Simulation summary

Compound	Space group	System	Method	net magnetic moment μ [μB/atom]
Ni7Ge	Fm-3m, no. 225	-	optB88-vdW	0.30
NaLi2MoF6	R-3, no. 148	under uniaxial strain of +3% in the [0001] direction	HSE06	0.30
MgVO3	Cmcm, no. 63	+1.6% (100) biaxial strain	LDA	0.20
LiFeCl6	P-1	-	HSE06	0.00
Ca2CoO3	P-3m1, no. 164	-	TASK	0.50
L12 CrNi3	-	under uniaxial strain of +2% in the [001] direction, other dimensions fixed	r2SCAN	0.55
tau-MnAl	P4/mmm	+0.5% uniaxial strain along [100]	r2SCAN+rVV10	1.34
PtNi2Ga	P4/mmm, no. 123	-	optB88-vdW	0.17